According to r2SCAN, an O atom (bonded to 2 In and 1 Zn; 2.86 Å from the defect) at an O vacancy holding two H (charge +2; as one H on metal and a hydroxyl; the missing O was bonded to 2 In and 1 Zn; nearest metals In at 2.1 Å, In at 2.1 Å, Zn at 2.6 Å, Zn at 3.6 Å and Zn at 3.6 Å) in amorphous InGaZnO4 of low density (5.53 g/cm³) (remark: not checked against measurements; a learned potential made the glass; without the cell's charged background, about 0.2 eV higher per unit of positive charge; with the core hole its sign may differ) has an initial-state O 1s binding-energy shift (relative to its element's mean in the defect-free film) of -0.21 eV and an initial-state O 1s binding-energy shift (relative to the same atom without the defect) of 0.20 eV.